Computed values

1. gas-phase ligand exchange Ru(EtCp)(dmpd) + AlCl3 → Ru(dmpd)Cl + Al(EtCp)Cl2, dmpd: 2,4-dimethylpentadienyl: PBE0-D3(BJ)//ωB97X-D3(BJ) (remark: not checked against measurements) reaction enthalpy at 298 K 184.8 kJ/mol
2. the gas-phase ligand exchange Hf(N(CH3)2)4 + SiCl4 → Hf(N(CH3)2)3Cl + SiCl3N(CH3)2: PW6B95-D3(BJ)//ωB97X-D3(BJ) (remark: not checked against measurements) reaction enthalpy at 298 K -108.7 kJ/mol
3. gas-phase Zr(N(CH3)2)4 + HCl → Zr(N(CH3)2)3Cl + HN(CH3)2: ωB97M-V//ωB97X-D3(BJ) (remark: this method missed its lab check on transition metals' reaction enthalpies) reaction enthalpy at 298 K -119.8 kJ/mol, Gibbs energy of reaction at 100 °C and 1 bar -126.6 kJ/mol, Gibbs energy of reaction at 200 °C and 1 bar -129.0 kJ/mol, Gibbs energy of reaction at 300 °C and 1 bar -131.4 kJ/mol, Gibbs energy of reaction at 400 °C and 1 bar -133.7 kJ/mol
4. ScCl3 + PH3 → Sc(PH2)Cl2 + HCl (gas-phase protonolysis): ωB97M-V//ωB97X-D3(BJ) (remark: this method missed its lab check on transition metals' reaction enthalpies) reaction enthalpy at 298 K 156.7 kJ/mol, Gibbs energy of reaction at 100 °C and 1 bar 149.1 kJ/mol, Gibbs energy of reaction at 200 °C and 1 bar 147.0 kJ/mol, Gibbs energy of reaction at 300 °C and 1 bar 144.7 kJ/mol, Gibbs energy of reaction at 400 °C and 1 bar 142.3 kJ/mol
5. gas-phase oxidative addition MoHCp(CO)2 + N2H4 → MoH(NH2)2Cp(CO)2: PBE0-D3(BJ)//ωB97X-D3(BJ) (remark: the same calculation in ωB97M-V missed its lab check on transition metals' reaction enthalpies) reaction enthalpy at 298 K -139.3 kJ/mol
6. In(CH3O)Cl2 + CH3OH → In(CH3O)2Cl + HCl (gas-phase protonolysis): r2SCAN-D4//ωB97X-D3(BJ) reaction enthalpy at 298 K 81.5 kJ/mol
7. abstraction Si(CH3)4(g) + Cl(g) → Si(CH2)(CH3)3(g) + HCl(g): r2SCAN-D4//ωB97X-D3(BJ) reaction enthalpy at 298 K -22.3 kJ/mol
8. gas-phase reaction Al(CH3CH(CH3)O)(CH3)2 + Si(NH2)(OSiH3)3 → Al(CH3CH(CH3)O)(CH3)(NH2) + Si(CH3)(OSiH3)3, second reactant: a molecular model of an amino group on oxide; surface modeled: silicon oxynitride: PW6B95-D3(BJ)//ωB97X-D3(BJ) (remark: not checked against measurements) reaction enthalpy at 298 K -33.3 kJ/mol
9. HfI4 + SiH2Cl2 → HfHI3 + SiHCl2I (gas-phase ligand exchange): PW6B95-D3(BJ)//ωB97X-D3(BJ) (remark: not checked against measurements) reaction enthalpy at 298 K 118.4 kJ/mol
10. TiH2I2 + BH3 → TiH3I + BH2I (gas-phase ligand exchange): PBE0-D3(BJ)//ωB97X-D3(BJ) (remark: not checked against measurements) reaction enthalpy at 298 K 120.8 kJ/mol
11. GaFI2 + HI → GaI3 + HF (gas-phase protonolysis): r2SCAN-D4//ωB97X-D3(BJ) reaction enthalpy at 298 K -36.1 kJ/mol
12. AlH2(CH3) + SiH4 → AlH3 + SiH3CH3 (gas-phase ligand exchange): PW6B95-D3(BJ)//ωB97X-D3(BJ) (remark: not checked against measurements) reaction enthalpy at 298 K 4.3 kJ/mol
13. vapor-phase ligand-exchange reaction of Sn(N(CH3)2)4 with SiH2Cl2 to Sn(N(CH3)2)3Cl + SiH2ClN(CH3)2: PW6B95-D3(BJ)//ωB97X-D3(BJ) (remark: not checked against measurements) reaction enthalpy at 298 K -78.8 kJ/mol
14. the gas-phase abstraction Cu(iPr-amd) + O → Cu(CH3CH(CH3)NC(CH2)NCH(CH3)CH3) + OH, iPr-amd: N,N'-diisopropylacetamidinate: r2SCAN-D4//ωB97X-D3(BJ) (remark: the same calculation in ωB97M-V missed its lab check on transition metals' reaction enthalpies) reaction enthalpy at 298 K -57.6 kJ/mol
15. the gas-phase protolysis TaI5 + H2O2 → Ta(OOH)I4 + HI: ωB97M-V//ωB97X-D3(BJ) (remark: this method missed its lab check on transition metals' reaction enthalpies) reaction enthalpy at 298 K -44.1 kJ/mol, Gibbs energy of reaction at 100 °C and 1 bar -40.1 kJ/mol, Gibbs energy of reaction at 200 °C and 1 bar -39.7 kJ/mol, Gibbs energy of reaction at 300 °C and 1 bar -39.6 kJ/mol, Gibbs energy of reaction at 400 °C and 1 bar -39.8 kJ/mol
16. WO2Cl2 + SiF4 → WO2ClF + SiClF3 (gas-phase ligand exchange): PBE0-D3(BJ)//ωB97X-D3(BJ) (remark: not checked against measurements) reaction enthalpy at 298 K 52.5 kJ/mol
17. gas-phase insertion SiH(N(CH3)2)3 + GeH2 → CH3N(CH3)Si(GeH3)(N(CH3)2)N(CH3)CH3: PBE0-D3(BJ)//ωB97X-D3(BJ) reaction enthalpy at 298 K -186.0 kJ/mol
18. Ga(CH3O)2F + CH3OH → Ga(CH3O)3 + HF (gas-phase protonolysis): PW6B95-D3(BJ)//ωB97X-D3(BJ) reaction enthalpy at 298 K 31.2 kJ/mol
19. HfH2I2 + BH3 → HfH3I + BH2I (gas-phase ligand exchange): CCSD(T)//ωB97X-D3(BJ) (remark: not checked against measurements) reaction enthalpy at 298 K 133.7 kJ/mol
20. the gas-phase abstraction Ni(tmeda)Cl2 + NH2 → Ni(CH3N(CH2)CH2CH2N(CH3)CH3)Cl2 + NH3, tmeda: tetramethylethylenediamine: PBE0-D3(BJ)//ωB97X-D3(BJ) (remark: the same calculation in ωB97M-V missed its lab check on transition metals' reaction enthalpies; spin-contaminated) reaction enthalpy at 298 K -103.4 kJ/mol
21. gas-phase reaction NiCl2 + CH3CH(CH3)OH → Ni(CH3CH(CH3)O)Cl + HCl: PW6B95-D3(BJ)//ωB97X-D3(BJ) (remark: the same calculation in ωB97M-V missed its lab check on transition metals' reaction enthalpies) reaction enthalpy at 298 K 49.6 kJ/mol
22. SiH(CH3)3 + HBr → SiBr(CH3)3 + H2 (gas-phase protonolysis): PBE0-D3(BJ)//ωB97X-D3(BJ) reaction enthalpy at 298 K -99.5 kJ/mol
23. gas-phase abstraction Ru(Me-amd)2(CO)2 + CH3 → Ru(CH3NC(CH2)NCH3)(Me-amd)(CO)2 + CH4, Me-amd: N,N'-dimethylacetamidinate: PBE0-D3(BJ)//ωB97X-D3(BJ) (remark: the same calculation in ωB97M-V missed its lab check on transition metals' reaction enthalpies) reaction enthalpy at 298 K -42.9 kJ/mol
24. NbF2I3 + HI → NbFI4 + HF (gas-phase protonolysis): CCSD(T)//ωB97X-D3(BJ) (remark: the same calculation in ωB97M-V missed its lab check on transition metals' reaction enthalpies) reaction enthalpy at 298 K 28.4 kJ/mol